DFT results

Compound; Space group; Case; Method; Remark; E_f [eV/atom]; observed
monoclinic Sn3Si2GeC6; Cm; -; DFT-PBEsol; doubtful: it includes the strain energy of another functional's geometry; 0.48; -
monoclinic ZrTi3Si4; Pm; -; PET-OMAD-S (machine-learned potential); -; -0.88; -
monoclinic Si5C3Sn2; Cm; -; PET-OMat-S (machine-learned potential); -; 0.29; -
monoclinic BiSbS3; Cm; -; PET-OMat-S+D3(BJ) (machine-learned potential); -; -0.37; -
orthorhombic TaVH; Fdd2; -; DFT (LDA); doubtful: it includes the strain energy of another functional's geometry; -0.17; -
monoclinic zirconium silicate (ZrSiO4); P2; -; DFT (LDA); -; -3.20; ZrSiO4 (zircon, I41/amd): formation enthalpy = -2034.2 kJ/mol (298 K)
Fe2SSe; P21/m; sheet, 1 layer; r²SCAN+rVV10; doubtful: it includes the strain energy of another functional's geometry; -0.10; -
trigonal Ba2CoCuO6; P-3m1; -; DFT-PBEsol; -; -1.64; -
monoclinic YLuSi2O7; C2; -; DFT-PBEsol; doubtful; -3.29; -
MgSn2O5; Cmcm; -; DFT-PBEsol; doubtful: it includes the strain energy of another functional's geometry; -1.99; -
monoclinic Ta2W2Mo2As5P; Cm; -; DFT-r2SCAN; doubtful: it includes the strain energy of another functional's geometry; -0.32; -
Bi2Sb4Te9; -; 2D form; PET-OMAD-S (machine-learned potential); -; -0.13; -
monoclinic Si3CO8; C2; -; MACE-MPA-0 (machine-learned potential); -; -2.43; -
tetragonal Cs2NaScF6; P4/mmm; -; DFT-PBE; -; -3.27; -
orthorhombic Rb2HfI3Cl3; Fmm2; -; SevenNet-0 (machine-learned potential); -; -1.72; -
trigonal Te2MoO9; P-3m1; -; DFT-PBEsol; -; -1.19; -
cubic Cd3PbSe4; Pm-3m; -; optB88-vdW; -; -0.52; -
tetragonal HfTaC2; P4/mmm; -; DFT-PBEsol; -; -0.87; -
tetragonal ZrGa3; I4/mmm; -; SevenNet-0 (machine-learned potential); -; -0.47; -
monoclinic TaWMo2; P2/m; -; PET-OMat-S (machine-learned potential); -; -0.09; -
tetragonal SrAl4; I4/mmm; -; rev-vdW-DF2; doubtful: it includes the strain energy of another functional's geometry; -0.29; -
hexagonal zirconium nitride (ZrN); P63/mmc; -; DFT-PBE; -; -1.41; ZrN (B1, Fm-3m): formation enthalpy = -1.909 eV/atom
monoclinic Ba2LaTaO6; C2/m; -; DFT-PBE; -; -3.22; -
trigonal Zn3S2Se; P3m1; -; DFT-PBE; doubtful: it includes the strain energy of another functional's geometry; -0.75; -